IrNi3Ge2Si2 in Pm, +3% biaxial strain in the (001) plane, other dimensions held
functional: DFT (PBE)
mean distance to the nearest neighbour: 2.379 Å
shortest distance from Si to its first shell of neighbours: 2.334 Å
longest distance from Si to its first shell of neighbours: 2.866 Å

Pb3ZnTaP4 in P-43m, at 8 GPa
functional: r2SCAN meta-GGA
density of states within about 0.2 eV of the Fermi level: 0.459 states/eV per atom